boron diffusion via the Si⁰–Si²⁺–O pathway at the SiO2/Si(110) interface (model E, entry 21, d(Si–Si) = 2.37 Å, ∠Si–O–Si = 134°, charge q = +1)
functional: r²SCAN (VASP, relaxed, arrangements: 3)
E_f (relative to the atom in c-Si and the same-charge host): 1.37 eV

O–Si(IV)–O jump of hydrogen around site 40 in model A of amorphous SiO2 (net charge +1, ∠Si–O–Si = 128° and 128°)
functional: HSE06
E_f (relative to the atom in c-Si and the same-charge host): -5.29 eV
final-state energy relative to the initial state of the hop: 0.570 eV
E_mig: 1.91 eV

P migration in the +1 charge state along the Si⁴⁺-O-Si⁴⁺ bridge in amorphous SiO2 (model F, bridge 5, Si-O-Si angle 117°)
functional: r²SCAN (VASP, relaxed, arrangements: 3, force limit: 0.015)
E_f (relative to the atom in c-Si and the same-charge host): 2.48 eV